First-principles data

formula & functional & μ [D] & E_HOMO [eV] & calculated energy difference between the LUMO and the HOMO [eV] & ZPE correction to the electronic energy [kJ/mol] & standard molar entropy at 298 K [J/(mol K)] & calculated harmonic wavenumber of the strongest IR absorption band [1/cm] \\
\hline
gaseous Se(iPr)2 & PBE0-D3(BJ) & 1.63 & -5.92 & 5.71 & 494.2 & 408 & 3038 \\